Calculated properties

We ran optB86b-vdW on r2SCAN geometries on vacancy-mediated sodium diffusion in hexagonal Ti (P6<sub>3</sub>/mmc) (occupying the Ti lattice site, associated with a missing Ti atom) (remark: the same calculation in r2SCAN missed its lab check on differences between solutes; a structure wasn't relaxed in its final electronic state) and found that its activation energy of diffusion with equilibrium vacancies is 2.51 eV and its activation energy of diffusion at a fixed vacancy concentration is 0.33 eV.
When an extra Ge atom in organosilicate glass (SiCOH) with one methyl group to each Si (charge q = +1, E<sub>F</sub> − E<sub>VBM</sub> = E<sub>g</sub>/2, mean of the per-cell minimum-energy sites) is calculated with DD-PBE0 on r2SCAN geometries (remark: not checked against measurements; the glass is a bond-switching model), the solution energy (against a free Ge atom) is -0.55 eV.
We ran ωB97M-V/SMD//B3LYP-D4 on the aqueous cleavage of the Ti-O bond of Ti(OH)3-OTi(OH)3 (a cluster model of TiO2) by HF2⁻ (4 further explicit waters, etchant at 1 mol/L, a path on which the metal first binds the new group) (remark: this method missed its lab check; the metal has fewer neighbors than in many solids, so may react far more easily than its film; the metal may hold too few waters; ωB97M-V's barriers on metals are below measured ones; forms with a further bridge, which can be much lower, were left out) and found that its Gibbs energy barrier at 25 °C (largest rise from the reactants or any minimum reached first) is 41.1 kJ/mol and its log10 of the Eyring rate per bond in s⁻¹ (25 °C, 1 mol/L of etchant) is 5.6.
We ran optB88-vdW//rev-vdW-DF2 on Rh–CF<sub>3</sub>C(O)CC(CF<sub>3</sub>)O bond cleavage in Rh(CF<sub>3</sub>C(O)CC(CF<sub>3</sub>)O)(CO)<sub>2</sub>*, yielding Rh(CO)<sub>2</sub>* and CF<sub>3</sub>C(O)CC(CF<sub>3</sub>)O*, on Rh(211) (remark: the same calculation in rev-vdW-DF2 missed its lab check; the barrier may be too low, as DFT didn't follow the whole path) and found that its activation barrier from the adsorbed reactant is 0.81 eV.
We ran r2SCAN+rVV10 on the etch step (*Ge)2(*GeH)Ge(CH3) + HCl(g) → (*Ge)2GeCl(CH3) + *GeH2 (HCl breaking the Ge-Ge dimer bond) on H-terminated Ge(100)-(2×1) (one H per dimer atom) (computational cell spanning 1.28 nm² in the surface plane) and found that its change in the cell's outward dipole (at the transition state, from the surface before the step) is -0.48 e Å, its Hirshfeld charge of the reacting Cl atom (at the transition state) is -0.28 e, its Hirshfeld charge of the reacting H atom (at the transition state) is -0.04 e and its change in the cell's outward dipole (with the products adsorbed, from the surface before the step) is -0.15 e Å.
When an ordered monolayer of the thiol C12H10S (R-SH → RS* + H*, R = biphenyl-4-yl, H* on a surface anion) on bare wurtzite ZnO(10-10) is calculated with r2SCAN+rVV10 on rev-vdW-DF2 geometries (remark: not checked against measurements; a small difference, which magnifies errors), the reaction energy per added molecule (on going from 2.39 to 2.98 per nm², negative if favourable) is -2.8 eV and the reaction energy per added molecule (on going from 2.98 to 3.98 per nm², negative if favourable) is -2.4 eV.
When S trapped at a vacancy of N in tetragonal titanium nitride (Ti<sub>2</sub>N) (P4<sub>2</sub>/mnm) (S uptake from H<sub>2</sub>S with H<sub>2</sub> evolution, at a site bordered by 6 Ti, counting the cost of creating the vacancy by moving one N to its elemental phase) is calculated with r2SCAN+rVV10 on rescaled r2SCAN geometries (remark: not checked against measurements), the solution energy (without zero-point energy) is 2.62 eV and the solution energy (with zero-point energy from r2SCAN) is 2.57 eV.
When thermal (plasma-free) ALD of Ru on Ru(10-11), Ru(dmbd)(CO)<sub>3</sub> + HCOOH chemistry (doses: 10 Pa for 2 s then 100 Pa for 10 s, with 5 s purges, dmbd: 2,3-dimethylbutadiene) is calculated with a mean-field microkinetic model on optB88-vdW//rev-vdW-DF2 (worse than guessing on published processes) (remark: this model missed its lab check; the precursor already loosens a ligand as it lands; the model has no sink for the precursor's carbon, so any that stays limits growth; self-limited growth, with solid C favoured), the net Ru growth per cycle (300 °C) is 2.7 atoms/nm².
When an O atom (bonded to 1 Ga and 3 Zn; 3.39 Å from the defect) at interstitial H (charge -1; as a hydroxyl; nearest metals Ga at 2.3 Å, Zn at 2.6 Å, Zn at 2.7 Å, Ga at 2.7 Å and Ga at 3.4 Å) in a-GaZnO (Ga:Zn = 1:5) is calculated with LAK on r2SCAN geometries (remark: such values missed their lab check; a learned potential made the glass; metals trap two of the electrons, and in HSE06 such forms are almost never as stable as charge +1), the quadrupole coupling C_Q of ¹⁷O is 1.74 MHz.
When the ligand transfer F* + TiCl4 → Cl* + TiFCl3, which hands Cl to the added Al atom (originally bonded to 5 F; already with 1 Cl in place of as many F) on α-AlF<sub>3</sub>(01-12) plus one AlF<sub>3</sub> unit (simulation cell with a 1.92 nm² cross-section parallel to the surface) is calculated with transition-state theory on ωB97M-V//r2SCAN+rVV10 (remark: r2SCAN+rVV10 missed its lab check on barriers; a higher saddle may lie on the way; a lower path may exist; the barrier may be largely the molecule's release from another site; the products lie above the transition state), the log10 of the rate of crossing the barrier in s⁻¹ (from the gas at 1 Torr, per free site, 350 °C) is 0.8, the log10 of the rate constant of crossing the barrier in s⁻¹ (from the adsorbed state, 150 °C) is -5.6, the log10 of the rate constant of crossing the barrier in s⁻¹ (from the adsorbed state, 250 °C) is -1.6 and the log10 of the rate constant of crossing the barrier in s⁻¹ (from the adsorbed state, 350 °C) is 1.1.
When V_O + H near the Al<sub>2</sub>SiO<sub>5</sub>/GaN(0001) interface (interface 2 between GaN (N face, (000-1)) and amorphous Al<sub>2</sub>SiO<sub>5</sub>, 1.1 Å into the Al<sub>2</sub>SiO<sub>5</sub>) is calculated with HSE (remark: one site in one model; not checked against measurements), the binding energy (positive if bound) relative to a free H atom (charge +1 before and after) is 3.66 eV and the binding energy (positive if bound) relative to a free H atom (Fermi level at the CBM of GaN) is 2.27 eV.
We ran rev-vdW-DF2 on CHOH* → CH* + OH* on the Mo/Si-terminated tetragonal MoSi<sub>2</sub>(110) surface (remark: this method missed its lab check) and found that its activation barrier from the adsorbed reactant is 0.10 eV.
When the SiH(SiH<sub>3</sub>)<sub>2</sub>-H + HO<sub>2</sub>⁻ reaction (aqueous Si-H oxidation, cluster model of Si) (no additional explicit water molecules, 1 M etchant, stepwise oxidation) is calculated with ωB97M-V/SMD//B3LYP-D4 (remark: this method missed its lab check; the change with temperature is unreliable; probably too high, as this functional overestimates saddles with a long O-O bond; with so few waters the barrier may be far off), the Gibbs energy barrier at 80 °C (largest rise from the reactants or any minimum reached first) is 64.0 kJ/mol and the log10 of the Eyring rate per bond in s⁻¹ (80 °C, 1 mol/L of etchant) is 3.4.
We ran r2SCAN on r2SCAN+rVV10 geometries on a surface Mo atom (bonded to 10 Mo, and to Si and I of the adsorbate; 0.1 Å above the adsorbate-free surface's top heavy atom; one of 3 alike) beside reacted SiI4 (split into Si (on Mo) and 4 × I (on Mo)) on pristine molybdenum (110) substrate (surface coverage 0.89 nm⁻²) (remark: other products may be lower) and found that its Bader charge of Mo (ground state) is 0.06 e, its Bader charge of Mo (with the core hole, counting its charge) is -0.41 e and its range of the initial-state Mo 3d5/2 shifts over the like atoms (highest less lowest) is 0.19 eV.
When the aqueous cleavage of the Si-F bond of Si(OH)3-F by acid hydrolysis with H3O⁺ (no further explicit waters, etchant at 1 mol/L, associative path) is calculated with PBE0-D3(BJ)/SMD//B3LYP-D4 (remark: this method missed its lab check; with so few waters the barrier may be far off), the Gibbs energy barrier at 25 °C (largest rise from the reactants or any minimum reached first) is 137.1 kJ/mol and the log10 of the Eyring rate per bond in s⁻¹ (25 °C, 1 mol/L of etchant) is -11.2.
When an In atom (bonded to 6 O; 3.31 Å from the defect) at interstitial H (charge +1; as a hydroxyl; nearest metals Zn at 2.3 Å, Ga at 2.4 Å, In at 2.6 Å, Ga at 3.0 Å and In at 3.0 Å) in a-InGaZnO (In:Ga:Zn = 3:2:1) is calculated with LAK on r2SCAN geometries (remark: such values missed their lab check, which had only other elements; a learned potential made the glass), the quadrupole coupling C_Q of ¹¹⁵In is 223 MHz.
We ran rev-vdW-DF2 on the reaction Al(iPr-amd)I* → AlI* + iPr-amd* on Al/Cu-terminated η2-CuAl(001) (axes b < c < a) (iPr-amd: N,N'-diisopropylacetamidinate) and found that its Al-N distance in the transition state (breaking bond) is 2.89 Å, its magnitude of the transition state's imaginary frequency (rigid slab) is 73 cm-1, its net Bader charge on the adsorbate in the transition state is -0.82 e and its zero-point correction to the forward barrier is 0.02 eV.
When the gas-phase dissociation AsCl2(OiPr)⁺ → AsCl2 + OiPr⁺ (rearranged) is calculated with ωB97M-V//ωB97X-D3(BJ) (remark: not checked against measurements; the ion is at best metastable), the dissociation energy at 0 K is -0.96 eV.
We ran RPBE on rescaled rev-vdW-DF2 geometries on O out-diffusion at the Ir(111) surface (O coverage 5.2 nm⁻² (3 per cell), least strongly bound atom, lowest-energy site at depth 2.15–4.3 Å → lowest-energy subsurface site at depth ≤ 2.15 Å, others stay on the surface) (remark: not checked against measurements; not the effective barrier, as the route passes a lower minimum that would trap the atom) and found that its energy of the saddle point relative to the starting site (without zero-point energy) is 1.78 eV.
When the TaN/o-Hf<sub>0.5</sub>Zr<sub>0.5</sub>O<sub>2</sub>/TaN stack in short circuit ((001)-oriented Pca2_1 film, Ta-terminated (111) electrodes) (8 cation planes thick, ordered alloy, rock-salt TaN strained to fit the film, abrupt single-domain model, polarization counted from cubic fluorite, with 1/2 O removed and 1/2 N added for each outermost cation at its top interface, polarized toward the top interface) is calculated with RPBE on r2SCAN+rVV10 geometries (remark: not checked against measurements; an electrode reconstructed; an electrode reconstructed in the reference capacitor; includes any change in the interface's reconstruction), the energy change from the stoichiometric interface (relative to O2 and N2 at 0 K, uncorrected) is 2.36 eV per O replaced.
When the etch step (*O)SiF3 + CF3(g) → *O• + SiF3(CF3)(g) (CF3• breaking the last Si-O back bond, from the Si side; once the site has reacted with 2 HF) on a-SiO<sub>2</sub> with 4.1 F/nm² (one Si at the site coordinated before the step to F at 1.56, 1.57 and 1.57 Å and O at 1.60 Å, 1.45 nm² simulation cell) is calculated with HSE06-D3(BJ)//r2SCAN+rVV10 with a CCSD(T) cluster correction (remark: this method missed its lab check on barriers; a lower path may exist; one patch of a glass that a learned potential made; one site of one small amorphous model; other bonds change too; semilocal DFT tends to lower or remove radicals' barriers; the surface is metastable, as it has a lower form), the reverse barrier (from the adsorbed products) is 0.88 eV and the overall barrier (largest rise from any state to a later one, desorption included) is 3.64 eV.
When the reaction PH2* → PH* + H* (decomposition of an adsorbed fragment; the group's H moves to a surface C atom that is bonded to its site) at two bonded surface atoms (C-PH2 and bare C) on otherwise hydrogen-covered diamond (110) surface (calculated in a cell of 1.07 square nanometers) is calculated with HSE06-D3(BJ)//r2SCAN+rVV10 with a CCSD(T) cluster correction (remark: r2SCAN+rVV10 missed its lab check on barriers), the activation barrier is 0.80 eV and the reverse barrier is 1.63 eV.
We ran HSE06 on r2SCAN+rVV10 geometries on layered hexagonal (held flat) AlN with Li on 4.17% of the cation sites and Si on 8.33% of the cation sites (stress-free, one quasi-random Al42Si4Li2N48 cell) (remark: not checked against measurements) and found that its highest filled level relative to the wurtzite phase's (aligned at the anions) is 0.35 eV and its lowest empty level relative to the wurtzite phase's (aligned at the anions) is 0.21 eV.
We ran RPBE on rescaled r2SCAN geometries on phosphorus in an interstitial position in cubic cobalt silicide (CoSi) (P2<sub>1</sub>3) (P on the Si site with the host atom pushed off it, p(P2) = 1 bar, assuming no compound formation) (remark: not checked against measurements) and found that its log10 of the solubility in P atoms per host atom (100 °C) is -67.6, its log10 of the solubility in P atoms per host atom (400 °C) is -39.5 and its log10 of the solubility in P atoms per host atom (800 °C) is -26.5.